- Na2Bi2S3O (Imm2): r2SCAN meta-GGA (remark: doubtful: the cell and its end members may not have kept one structure) NaBiS2–NaBiO2 mixing energy (I41/amd endmembers as reference) 97.95 meV atom⁻¹
- NaBiSO (I4_1md): PBE+D3(BJ) (remark: doubtful: it includes the strain energy of another functional's geometry) NaBiS2–NaBiO2 mixing energy (I41/amd endmembers as reference) 119.8 meV atom⁻¹